When an unsupported (001) nanosheet comprising 6 cationic layers of orthorhombic Pca21-Hf$_{0.5}$Zr$_{0.5}$O$_2$ (polar axis c, Hf and Zr in alternate planes, 1×2 cell, with 2 × (OH⁻ added on the positive face and H⁺ added on the negative face), doped with 1 Si for Hf per 53 Å² cell, dopants in the outermost cation layer at the polarization's positive face) is calculated with PBEsol on r2SCAN+rVV10 geometries (remark: not checked against measurements; sensitive to the arrangement of H), the dopant-induced shift in the vacuum-level step ΔE$_{vac}$ (P+ surface minus P− surface) is -0.14 eV. We ran r2SCAN on r2SCAN+rVV10 geometries on a free-standing (100) film of 6 cation layers cut from polar orthorhombic (Pca21) Hf0.5Zr0.5O2 (polar axis c, Hf and Zr in alternate planes, 1×2 cell, bare, doped with 1 Ge for Hf per 51 Å² cell, dopants in the middle layers) (remark: not checked against measurements; includes the doped film's leaving its phase; its sign can depend on which middle layer the dopants took) and found that its dopant-induced change in the vacuum energy difference across the slab (surface with higher E$_{vac}$ before doping minus the opposite surface) is -0.13 eV.